Computed values

| Compound | Symmetry | Method | Computed band gap [eV] |
|---|---|---|---|
| Cs2CuNbSe4 | Fddd | GGA-PBE | 1.65 |
| Na3Li(SO4)2 | P-4 | HSE | 6.88 |
| LiCeMgHg | P4/nmm | r²SCAN | 0.00 |
| LiGd2Os | Fm-3m | r²SCAN | 0.00 |
| SrPt4Ge4 | P42/nmc | r²SCAN | 0.00 |
| CsNi(SeH)Se | P21/m | r²SCAN | 0.80 |
| Mn2GeO6 | P21/c | r²SCAN | 1.40 |
| SrPa2O6 | P-3m1 | HSE | 5.03 |